According to PBE, Sr2ZrTiO6 (I4/m) (remark: doubtful: it includes the strain energy of another functional's geometry) has an energy of formation of -3.19 eV/atom.

At the HSE06@PBE level, layered alpha-lithium aluminate(11-20) surface (slab thickness = 5.6 Å) shows an electron affinity of 2.09 eV.

According to HSE06, an atomically thin sheet of Bi3SbSe3Te3 (#6) (number of layers: 1) has a calculated smallest direct gap of 1.262 eV.

At the PBEsol level, RbH2CdOI3 (#9) shows a volume of 29.8 Å³/atom.

At the PET-OMAD-S (machine-learned potential) level, a neutral Ge vacancy (site 1 of 4) in SnGe4STe4 (#8) (30 atoms per supercell, pure elements as reference) shows a defect formation energy of 0.36 eV.

According to r²SCAN, Nb2CN(11-20) surface (#166) (slab thickness = 9.5 Å) has a density of states within about 0.2 eV of the Fermi level of 0.440 states/eV per atom.

According to LAK, a neutral Al-on-Sc antisite (site 2 of 2) in ordered Sc0.75Al0.25N (#47) (32-atom supercell under +0.75% (100) biaxial strain ({110} of the parent cubic lattice)) has a calculated widest gap near the Fermi level of 1.073 eV and a calculated gap between filled and empty levels of 1.073 eV.

At the TPSS level, Al3In3WO12 (#146) shows a mean electron mass of 0.35 m_e.

At the PBEsol level, a neutral C vacancy in Na2PtC2 (#164) (supercell size: 30 atoms) shows a calculated gap between filled and empty levels of 0.114 eV.

According to EAM (force field), Fe4Co(100) surface (#12) (slab thickness = 3.5 Å) has a surface energy of 1.66 J/m2.

At the PW91 level, NaLiNb2O6 (#146) shows a shear modulus (Hill average) of 42.09 GPa, a Young's modulus (Hill average) of 110.8 GPa, a Poisson's ratio (Hill average) of 0.317, a longitudinal speed of sound in a polycrystal of 5.969 km/s, a transverse speed of sound in a polycrystal of 3.092 km/s and an elastic Debye temperature of 453.1 K.

According to r2SCAN+rVV10, Zr3PtS4Te4 (Pm) has a density of states within about 0.4 eV of the Fermi level of 0.174 states/eV per atom.

At the SCAN level, an atomically thin sheet of Pb2SO shows an ionization energy of 4.44 eV.

At the PBE level, SrAgSeF (#129) shows an energy of formation of -2.04 eV/atom.

According to PBE, γ-lithium iron(III) oxide(001) surface (slab thickness = 6.3 Å) (remark: not the ground state) has a work function of 4.63 eV.

At the PET-OMat-S (machine-learned potential) level, a neutral S vacancy (site 1 of 3) in Au2SnS3 (Cc) (36-atom cell, from the pure elements) shows a defect formation energy of 1.04 eV.

At the PBE level, a film, in (001) orientation, of MoFe2B4 (≈12 Å thick, Fe → Os substitution at the outermost Fe sites) shows a density of states within about 0.2 eV of the Fermi level of 0.473 states/eV per atom, a spin polarisation near the Fermi level of -34.83 % and a largest spin moment on one atom of 0.612 μB.

According to r²SCAN, In substituting for Sn in A15 Nb3Sn (Pm-3n) (1 in 8) has a substitution energy of 0.77 eV.

According to PBEsol, a neutral Te vacancy (site 4 of 5) in ordered Hg0.8Zn0.2Te (#8) (30 atoms per supercell, pure elements as reference) (remark: doubtful) has a defect formation energy of 1.94 eV.

At the PBEsol level, ordered PbS0.5Se0.5(110) surface (#123) (slab thickness = 12.0 Å) shows an ionization energy of 4.42 eV.

At the SCAN level, a film, in (10-10) orientation, of BN (boron nitride) (≈9 Å thick, B → In substitution at the outermost B sites) shows an electron affinity of 4.51 eV.

At the PET-MAD-S 1.6 (machine-learned potential) level, YScInN3 (Imm2) shows a bulk modulus of 182 GPa.

At the PBEsol level, a neutral O vacancy (next to 6 Mg) in ordered Mg0.8Zn0.2O (#12) (30 atoms per supercell, pure elements as reference) shows a defect formation energy of 6.85 eV.

At the PBE level, α-potassium bifluoride(100) surface (slab thickness = 13.7 Å) shows an ionization energy of 8.00 eV.

At the PBEsol level, ordered Ge0.25Si0.75(010) surface (#31) (hydrogen-terminated film, 7.8 Å thick) shows a surface energy relative to the bulk and H2 molecules of 0.243 J/m².

At the LAK level, a neutral Sr interstitial in BaSr4 (R-3m) (35-atom cell) shows a density of states within about 0.4 eV of the Fermi level of 1.120 states/eV per atom.

According to SCAN, KAg3Se2(110) surface (#12) (slab thickness = 4.2 Å) has an electron affinity of 2.51 eV.

At the LDA level, TiBi2AlO6(11-20) surface (#148) (slab thickness = 8.3 Å) shows a work function of 4.48 eV.

At the HSE06@PBE level, a sheet of W2MoS6 (Cm) (1 layer) shows a calculated smallest direct gap of 2.434 eV.

According to optB86b-vdW, fcc iridium(001) surface (#225) (slab thickness = 15.3 Å) has a density of states within about 0.2 eV of the Fermi level of 1.057 states/eV per atom.

At the r²SCAN level, a neutral Na-on-Ti antisite (6-fold site) in NaBiTi2O6 (sodium bismuth titanate) (#146) (supercell size: 30 atoms) shows a net spin moment of the cell of 0.999 μB and a largest spin moment on one atom of 0.309 μB.

According to PBEsol, I replacing Se (next to 3 Sn) in a sheet of TiSn2Se6 (1 out of 18) has a substitution energy of -0.65 eV.